Calculated properties

| formula | symmetry | functional | remark | formation energy [eV/atom] |
|---|---|---|---|---|
| CaLaGa4 | Imm2 | r2SCAN+SOC | - | -0.63 |
| WNi3 | I4/mmm | RPA@PBEsol | doubtful: it includes the strain energy of another functional's geometry | -0.03 |
| CaIn2Cl4 | C2/m, #12 | r²SCAN | doubtful: it includes the strain energy of another functional's geometry | -1.71 |
| ordered AgAl0.5Ga0.5S2 | I-4, #82 | r²SCAN | - | -0.79 |
| BaZrPb2O6 | P4mm, #99 | HSE | - | -2.08 |
| SnAs2S2Te2 | R3m, #160 | vdW-DF-cx | doubtful: it includes the strain energy of another functional's geometry | -0.16 |
| BaAuAs2 | Cmcm, #63 | SevenNet-l3i5 (machine-learned potential) | - | -0.68 |
| GaAl4P4As | R3m | PET-OMat-S (machine-learned potential) | - | -0.55 |
| 2H delafossite AuAlO2 | - | GGA-PBEsol | - | -1.94 |
| PdNiGe | P4/nmm, #129 | SevenNet-l3i5 (machine-learned potential) | - | -0.47 |
| Mn3MoRu2 | P4/mmm, #123 | LAK | doubtful: it includes the strain energy of another functional's geometry | 0.01 |
| Pb2Sb2O4IBr | Pm | HSE | - | -1.16 |
| ordered Hf0.75Ti0.25C | Cmmm, #65 | SOGGA | - | -0.95 |
| WMo2S5Te | P3m1, #156 | rVV10 | - | -0.77 |
| Ga4AlBSb6 | P3m1 | r²SCAN | - | -0.06 |
| TiAgZn2 | Fm-3m, #225 | r2SCAN+SOC | - | -0.08 |
| KSnBr3 | R3c | GGA-PBEsol | - | -1.30 |
| ordered TiWGe0.5Si0.5 | P4mm, #99 | LDA | - | -0.40 |
| LiYPtPb | F-43m, #216 | PET-OMat-S+D3(BJ) (machine-learned potential) | - | -0.78 |
| Sc3Ag2Zn | P4/mmm, #123 | HSE | - | -0.33 |
| Hf3RuIn2 | P4/mmm, #123 | PET-OMAD-S (machine-learned potential) | - | -0.35 |
| Hf2NbSb | P4/mmm | TPSS | - | -0.37 |
| tetragonal scheelite LuNbO4 | - | MACE-MPA-0+D3(BJ) (machine-learned potential) | - | -3.34 |
| ordered TaSi0.5Ge0.5 | P2/m, #10 | r2SCAN+SOC | - | -0.13 |